First-principles data

amorphous In-Zn-O with In:Zn = 5:1, O atom (bonded to 4 In at 2.13 to 2.23 Å) (the higher in coupling of 2 such), defect-free, melt-quenched sample 3 | r²SCAN with semicore states (remark: such values missed their lab check; a learned potential made the glass) | ¹⁷O quadrupole coupling C_Q (eQV_zz/h) 2.22 MHz
amorphous Ga-Zn-O with Ga:Zn = 2:1, O atom (bonded to 3 Ga at 1.87 to 1.93 Å) (the lower in coupling of 2 such), defect-free, melt-quenched sample 6 | r²SCAN with semicore states (remark: such values missed their lab check; a learned potential made the glass) | ¹⁷O quadrupole coupling C_Q (eQV_zz/h) 5.94 MHz
amorphous In-Ga-Zn oxide (In:Ga:Zn = 3:1:1), O atom (bonded to 2 In, 1 Ga and 1 Zn; to 1 In, 1 Ga and 1 Zn without the defect; 3.69 Å from the defect) at an O vacancy holding two H (charge 0; as two H on metals; the missing O was bonded to 1 In and 2 Ga; nearest metals Ga at 2.0 Å, Ga at 2.2 Å, In at 2.7 Å, In at 3.4 Å and In at 3.6 Å) | LAK on r²SCAN geometries (remark: such values missed their lab check; a learned potential made the glass) | ¹⁷O quadrupole coupling C_Q (eQV_zz/h) 3.78 MHz
amorphous indium gallium zinc oxide with an atomic ratio of In:Ga:Zn = 3:2:1, O atom (bonded to 3 In; 3.76 Å from the defect) at an O vacancy holding one H (charge -1; as H on metal; the missing O was bonded to 1 In, 2 Ga and 1 Zn; nearest metals Ga at 1.8 Å, In at 1.9 Å, Ga at 2.3 Å, Zn at 2.3 Å and Ga at 3.5 Å) | DFT (r2SCAN) (remark: such values missed their lab check; a learned potential made the glass; metals trap two of the electrons, and in HSE06 such forms are almost never as stable as charge +1) | ¹⁷O quadrupole coupling C_Q (eQV_zz/h) -4.67 MHz | asymmetry parameter of the nuclear quadrupole interaction 0.63
amorphous In-Zn-O with In:Zn = 1:1, O atom (bonded to 1 In and 2 Zn; 2.95 Å from the defect) at interstitial H (charge -1; as H on metal; nearest metals In at 1.8 Å, Zn at 2.6 Å, In at 3.1 Å, Zn at 3.1 Å and Zn at 3.1 Å) | DFT (r2SCAN) (remark: such values missed their lab check; a learned potential made the glass; usually not the lowest form at this charge) | ¹⁷O quadrupole coupling C_Q (eQV_zz/h) 4.00 MHz | asymmetry parameter of the nuclear quadrupole interaction 0.32
amorphous Ga-Zn-O with Ga:Zn = 1:2, O atom (bonded to 4 Zn; 3.58 Å from the defect) at an O vacancy with one H 2.6 Å away (charge -1; as H on metal; the missing O was bonded to 4 Zn; the metals nearest to the vacant site are Zn at 1.5 Å, Zn at 1.6 Å, Zn at 1.8 Å, Zn at 2.1 Å and Zn at 3.5 Å) | LAK on r²SCAN geometries (remark: such values missed their lab check; a learned potential made the glass; metals trap two of the electrons, and in HSE06 such forms are almost never as stable as charge +1) | ¹⁷O quadrupole coupling C_Q (eQV_zz/h) 2.72 MHz
amorphous Ga-Zn oxide (Ga:Zn = 5:1), O atom (bonded to 3 Ga; 2.80 Å from the defect) at interstitial H (charge -1; as H on metal; nearest metals Ga at 1.5 Å, Zn at 2.0 Å, Ga at 3.0 Å, Ga at 3.3 Å and Ga at 3.3 Å) | DFT (r2SCAN) (remark: such values missed their lab check; a learned potential made the glass; usually not the lowest form at this charge; includes a lasting rearrangement of the glass) | ¹⁷O quadrupole coupling C_Q (eQV_zz/h) 4.75 MHz | asymmetry parameter of the nuclear quadrupole interaction 0.10
am-Ga₂O₃, O atom (bonded to 3 Ga at 1.84 to 2.00 Å) (the 3rd highest in coupling of 3 such), defect-free, melt-quenched sample 6 | r²SCAN with semicore states (remark: such values missed their lab check; a learned potential made the glass) | ¹⁷O quadrupole coupling C_Q (eQV_zz/h) 5.12 MHz
amorphous indium gallium zinc oxide with an atomic ratio of In:Ga:Zn = 2:3:1, O atom (bonded to 2 In and 1 Ga; 3.89 Å from the defect) at an O vacancy holding two H (charge +2; as one H on metal and a hydroxyl; the missing O was bonded to 1 In and 2 Ga; nearest metals Ga at 1.9 Å, In at 1.9 Å, Ga at 3.1 Å, Ga at 3.2 Å and Ga at 3.6 Å) | DFT (r2SCAN) (remark: such values missed their lab check; a learned potential made the glass; includes a lasting rearrangement of the glass) | ¹⁷O quadrupole coupling C_Q (eQV_zz/h) 4.84 MHz | asymmetry parameter of the nuclear quadrupole interaction 0.23
amorphous Ga-Zn oxide (Ga:Zn = 1:5), O atom (bonded to 1 Ga and 2 Zn; 3.57 Å from the defect) at an O vacancy (charge +2; the missing O was bonded to 1 Ga and 2 Zn; nearest metals Zn at 1.8 Å, Zn at 1.8 Å, Ga at 2.9 Å, Zn at 3.1 Å and Zn at 3.5 Å) | HSE06 on r²SCAN geometries (remark: such values missed their lab check; a learned potential made the glass) | ¹⁷O quadrupole coupling C_Q (eQV_zz/h) 4.85 MHz
amorphous In-Ga-O with In:Ga = 2:1, O atom (bonded to 2 In and 2 Ga; to 2 In and 1 Ga without the defect; 3.62 Å from the defect) at interstitial H (charge +1; as a hydroxyl; nearest metals Ga at 2.4 Å, In at 2.6 Å, Ga at 2.9 Å, In at 2.9 Å and In at 3.1 Å) | DFT (r2SCAN) (remark: such values missed their lab check; a learned potential made the glass) | ¹⁷O quadrupole coupling C_Q (eQV_zz/h) -3.63 MHz | asymmetry parameter of the nuclear quadrupole interaction 0.64
amorphous In-Zn oxide (In:Zn = 2:1), O atom (of a hydroxyl; neighbours In at 2.25 Å (which has 6 O), In at 2.29 Å (6 O), In at 2.30 Å (6 O); H at 0.983 Å; 0.98 Å from the defect) at interstitial H (charge +1; as a hydroxyl; nearest metals Zn at 2.4 Å, In at 2.5 Å, In at 2.6 Å, In at 2.7 Å and Zn at 2.8 Å) | LAK on r²SCAN geometries (remark: such values missed their lab check; a learned potential made the glass) | ¹⁷O quadrupole coupling C_Q (eQV_zz/h) -5.51 MHz | asymmetry parameter of the nuclear quadrupole interaction 0.49
am-In₂O₃, O atom (bonded to 4 In; 2.76 Å from the defect) at an O vacancy holding one H (charge +1; as H on metal; the missing O was bonded to 4 In; nearest metals In at 2.0 Å, In at 2.3 Å, In at 2.4 Å, In at 2.8 Å and In at 4.0 Å) | DFT (r2SCAN) (remark: such values missed their lab check; a learned potential made the glass) | ¹⁷O quadrupole coupling C_Q (eQV_zz/h) 4.93 MHz | asymmetry parameter of the nuclear quadrupole interaction 0.44
amorphous indium gallium zinc oxide with an atomic ratio of In:Ga:Zn = 2:1:3, O atom (bonded to 2 In and 2 Zn; 3.60 Å from the defect) at an O vacancy holding one H (charge +1; as H on metal; the missing O was bonded to 3 In and 1 Zn; nearest metals In at 2.0 Å, In at 2.1 Å, Zn at 2.5 Å, In at 2.6 Å and Zn at 3.2 Å) | LAK on r²SCAN geometries (remark: such values missed their lab check; a learned potential made the glass) | ¹⁷O quadrupole coupling C_Q (eQV_zz/h) -1.43 MHz
InGaZnO₄ (amorphous, low density, 5.24 g/cm³), O atom (bonded to 3 In and 1 Zn; 3.43 Å from the defect) at an O vacancy holding two H (charge 0; as two H on metals; the missing O was bonded to 1 In, 1 Ga and 1 Zn; nearest metals Ga at 1.7 Å, Zn at 2.0 Å, In at 2.6 Å, Zn at 3.0 Å and In at 3.6 Å) | HSE06 on r²SCAN geometries (remark: such values missed their lab check; a learned potential made the glass; includes a lasting rearrangement of the glass) | ¹⁷O quadrupole coupling C_Q (eQV_zz/h) 3.23 MHz
amorphous In-Zn-O with In:Zn = 1:2, O atom (bonded to 2 In and 2 Zn; 3.46 Å from the defect) at an O vacancy holding one H (charge +1; as H on metal; the missing O was bonded to 2 In and 1 Zn; nearest metals Zn at 1.8 Å, In at 2.0 Å, In at 2.3 Å, In at 3.2 Å and Zn at 3.5 Å) | HSE06 on r²SCAN geometries (remark: such values missed their lab check; a learned potential made the glass) | ¹⁷O quadrupole coupling C_Q (eQV_zz/h) 1.80 MHz
amorphous indium gallium zinc oxide with an atomic ratio of In:Ga:Zn = 1:2:1, O atom (bonded to 1 In, 2 Ga and 1 Zn; 3.49 Å from the defect) at interstitial H (charge -1; as H on metal; nearest metals Ga at 1.6 Å, Ga at 1.8 Å, Ga at 2.8 Å, In at 3.0 Å and Ga at 3.2 Å) | HSE06 on r²SCAN geometries (remark: such values missed their lab check; a learned potential made the glass; usually not the lowest form at this charge) | ¹⁷O quadrupole coupling C_Q (eQV_zz/h) -2.35 MHz
amorphous In-Ga-Zn oxide (In:Ga:Zn = 1:4:1), O atom (bonded to 1 In and 2 Ga; 3.16 Å from the defect) at an O vacancy (charge 0; the missing O was bonded to 1 Ga and 2 Zn; nearest metals Zn at 1.5 Å, Ga at 1.7 Å, Zn at 1.9 Å, Ga at 3.2 Å and In at 3.6 Å) | DFT (r2SCAN) (remark: such values missed their lab check; a learned potential made the glass; includes a lasting rearrangement of the glass) | ¹⁷O quadrupole coupling C_Q (eQV_zz/h) 5.96 MHz | asymmetry parameter of the nuclear quadrupole interaction 0.23
amorphous indium gallium zinc oxide with an atomic ratio of In:Ga:Zn = 1:3:6, O atom (bonded to 4 Zn at 1.96 to 2.04 Å), defect-free, melt-quenched sample 5 | r²SCAN with semicore states (remark: such values missed their lab check; a learned potential made the glass) | ¹⁷O quadrupole coupling C_Q (eQV_zz/h) -2.26 MHz
amorphous Ga-Zn oxide (Ga:Zn = 1:1), O atom (bonded to 2 Ga and 1 Zn; 3.25 Å from the defect) at interstitial H (charge +1; as a hydroxyl; nearest metals Ga at 2.3 Å, Ga at 2.3 Å, Zn at 2.4 Å, Ga at 2.7 Å and Zn at 3.0 Å) | HSE06 on r²SCAN geometries (remark: such values missed their lab check; a learned potential made the glass; includes a lasting rearrangement of the glass) | ¹⁷O quadrupole coupling C_Q (eQV_zz/h) 6.73 MHz
amorphous indium gallium zinc oxide with an atomic ratio of In:Ga:Zn = 1:1:2, O atom (of a hydroxyl; neighbours Ga at 1.90 Å (which has 4 O), In at 2.22 Å (6 O), In at 2.47 Å (6 O); H at 1.038 Å; 1.04 Å from the defect) at interstitial H (charge -1; as a hydroxyl; nearest metals Ga at 2.3 Å, Ga at 2.4 Å, In at 2.8 Å, In at 2.8 Å and Zn at 2.9 Å) | LAK on r²SCAN geometries (remark: such values missed their lab check; a learned potential made the glass; it may ionize in a larger cell; metals trap two of the electrons, and in HSE06 such forms are almost never as stable as charge +1; includes a lasting rearrangement of the glass) | ¹⁷O quadrupole coupling C_Q (eQV_zz/h) 4.02 MHz | asymmetry parameter of the nuclear quadrupole interaction 0.39
amorphous In-Zn-O with In:Zn = 1:5, O atom (neighbours Zn at 1.86 Å (which has 2 O), Zn at 2.01 Å (4 O), Zn at 2.01 Å (4 O), In at 2.15 Å (5 O); 3.23 Å from the defect) at interstitial H (charge -1; as H on metal; nearest metals Zn at 1.7 Å, Zn at 1.7 Å, Zn at 1.9 Å, Zn at 3.1 Å and Zn at 3.2 Å) | LAK on r²SCAN geometries (remark: such values missed their lab check; a learned potential made the glass; usually not the lowest form at this charge) | ¹⁷O quadrupole coupling C_Q (eQV_zz/h) -2.84 MHz | asymmetry parameter of the nuclear quadrupole interaction 0.43
amorphous In-Ga-O with In:Ga = 1:5, O atom (bonded to 3 Ga; to 2 Ga without the defect; 3.37 Å from the defect) at an O vacancy (charge +2; the missing O was bonded to 3 Ga; nearest metals Ga at 1.6 Å, Ga at 2.0 Å, Ga at 2.1 Å, In at 2.9 Å and Ga at 3.6 Å) | HSE06 on r²SCAN geometries (remark: such values missed their lab check; a learned potential made the glass) | ¹⁷O quadrupole coupling C_Q (eQV_zz/h) 5.00 MHz
amorphous In-Ga-O with In:Ga = 3:1, O atom (bonded to 4 In at 2.14 to 2.27 Å), defect-free, melt-quenched sample 6 | r²SCAN with semicore states (remark: such values missed their lab check; a learned potential made the glass) | ¹⁷O quadrupole coupling C_Q (eQV_zz/h) -1.96 MHz